{"formula": "LaPdI", "sg": "P-3m1", "xc": "r²SCAN+rVV10", "shear modulus [GPa]": 10, "Young's modulus [GPa]": 27}
{"formula": "CrHf₄N₅", "sg": "R-3m", "xc": "DFT (r2SCAN)", "shear modulus [GPa]": 167, "Young's modulus [GPa]": 415}
{"formula": "AgMoO2(AsO4)", "sg": "Pnma", "xc": "DFT (r2SCAN)", "shear modulus [GPa]": 24, "Young's modulus [GPa]": 64}
{"formula": "AgZnGa", "sg": "F-43m", "xc": "DFT (r2SCAN)", "shear modulus [GPa]": 5, "Young's modulus [GPa]": 13}
{"formula": "Ag₁₃Ga₅", "sg": "Pm", "xc": "DFT (r2SCAN)", "shear modulus [GPa]": 33, "Young's modulus [GPa]": 88}
{"formula": "Mg₃Rh₃Ga", "sg": "Cmmm", "xc": "DFT (LDA)", "shear modulus [GPa]": 60, "Young's modulus [GPa]": 154}
{"formula": "Y₂ZnGa₃", "sg": "P3m1", "xc": "DFT (r2SCAN)", "shear modulus [GPa]": 51, "Young's modulus [GPa]": 125}
{"formula": "scheelite hafnium germanate", "xc": "DFT (r2SCAN)", "shear modulus [GPa]": 104, "Young's modulus [GPa]": 272}
{"formula": "KZrS₂", "sg": "R-3m", "xc": "r²SCAN+rVV10", "shear modulus [GPa]": 40, "Young's modulus [GPa]": 100}
{"formula": "TbRu₃B₂", "sg": "P6/mmm", "xc": "DFT (r2SCAN)", "shear modulus [GPa]": 112, "Young's modulus [GPa]": 290}
{"formula": "Tb₄Bi₃Te", "sg": "I4/mmm", "xc": "r²SCAN+rVV10", "shear modulus [GPa]": 39, "Young's modulus [GPa]": 98}
{"formula": "BiSc₇S₅", "sg": "Cmcm", "xc": "r²SCAN+rVV10", "shear modulus [GPa]": 47, "Young's modulus [GPa]": 122}
{"formula": "V₃₆CrRh₁₇C₁₈", "sg": "P-6m2", "xc": "DFT (PBEsol)", "shear modulus [GPa]": 111, "Young's modulus [GPa]": 291}
{"formula": "Zr₅Ga₆", "sg": "Cmmm", "xc": "DFT (r2SCAN)", "shear modulus [GPa]": 76, "Young's modulus [GPa]": 188}
{"formula": "D019 WCo₃", "sg": "P6₃/mmc", "xc": "DFT (r2SCAN)", "shear modulus [GPa]": 133, "Young's modulus [GPa]": 340}
{"formula": "hexagonal lithium zinc antimonide", "sg": "P6₃mc", "xc": "DFT (r2SCAN)", "shear modulus [GPa]": 32, "Young's modulus [GPa]": 78}